In2Al6AsPSb6 (No. 8)
functional: DFT-HSE06
distance from aluminum to the closest atom in its first coordination shell: 2.452 angstrom
distance from Al to its farthest first-shell neighbor: 2.731 angstrom